* WHfLi₂O₆ (space group R3): r2SCAN d_h 2.7 pC/N, minimum principal piezoelectric strain coefficient for a field along the polar axis -1.2 pC/N, max. piezoelectric shear coefficient d_shear 25.0 pC/N, maximum thickness-shear electromechanical coupling coefficient k² 17.4 %
* SbAsF6 (space group Pm): r2SCAN d_h 27.4 pC/N, max. piezoelectric shear coefficient d_shear 92.9 pC/N, maximum thickness-shear electromechanical coupling coefficient k² 55.5 %
* NaHoTi2O6 (space group Pmn21): r2SCAN d_h 12.7 pC/N, minimum principal piezoelectric strain coefficient for a field along the polar axis -3.3 pC/N, max. piezoelectric shear coefficient d_shear 120.1 pC/N, maximum thickness-shear electromechanical coupling coefficient k² 48.0 %
* MgNaCl₃ (space group R3c): r²SCAN+rVV10 d_h 1.0 pC/N, minimum principal piezoelectric strain coefficient for a field along the polar axis -3.0 pC/N, max. piezoelectric shear coefficient d_shear 7.5 pC/N, maximum thickness-shear electromechanical coupling coefficient k² 1.5 %
* HgRb₆Se₄ (space group P6₃mc): r²SCAN+rVV10 d_h 12.6 pC/N, minimum principal piezoelectric strain coefficient for a field along the polar axis -14.9 pC/N, max. piezoelectric shear coefficient d_shear 44.8 pC/N, maximum thickness-shear electromechanical coupling coefficient k² 13.5 %
* NaAlGeO4 (space group I-4): r2SCAN d_h 0.0 pC/N, max. piezoelectric shear coefficient d_shear 28.4 pC/N, maximum thickness-shear electromechanical coupling coefficient k² 15.5 %
* β-B₂O₃: r2SCAN d_h 0.4 pC/N, minimum principal piezoelectric strain coefficient for a field along the polar axis -1.6 pC/N, max. piezoelectric shear coefficient d_shear 4.3 pC/N, maximum thickness-shear electromechanical coupling coefficient k² 5.8 %
* TiK₂OF₄ (space group P4mm): r²SCAN+rVV10 d_h 16.7 pC/N, minimum principal piezoelectric strain coefficient for a field along the polar axis -3.3 pC/N, max. piezoelectric shear coefficient d_shear 20.1 pC/N, maximum thickness-shear electromechanical coupling coefficient k² 7.4 %